ordered Cd0.25Hg0.25Zn0.5Se (No. 8), under uniaxial strain of +1% in the [100] direction
functional: hybrid DFT (HSE06)
wavenumber of the lowest-lying optical phonon at the Brillouin zone centre (negative if imaginary): 28.97 1/cm